Computed values

monoclinic HfO₂ in P2₁/c, hafnium-site technetium, charge 0, spin 3/2, about C1 symmetry, nucleus: O with 1 Tc at 1.93 Å and 2 Hf at 2.06 to 2.16 Å, 1.93 Å from the atom with the most spin | r2SCAN on HSE06 geometries (remark: in a test radical the isotropic part was over 25% off the all-electron value) | ¹⁷O A_iso: -4.97 MHz | ¹⁷O dipolar hyperfine coupling T (A∥ = a_iso + 2T): 3.46 MHz
baddeleyite (ZrO₂), zirconium-site scandium next to oxygen-site fluorine, charge +1, spin 1/2, on the O site with 3 Zr at a mean 2.09 Å, about C1 symmetry, nucleus: O with 1 Sc at 2.16 Å and 2 Zr at 2.19 to 2.26 Å, with the most spin | r2SCAN on HSE06 geometries (remark: in a test radical the isotropic part was over 25% off the all-electron value) | ¹⁷O A_iso: -81.7 MHz | ¹⁷O dipolar hyperfine coupling T (A∥ = a_iso + 2T): -106 MHz